With PBEsol, we obtain for AlMn₂Si (#139) (spins antiparallel between neighbouring (110) planes) (remark: doubtful: a label or description may not fit the structure that was computed) a unit cell dimension a of 3.921 Å and a lattice parameter c of 6.000 Å.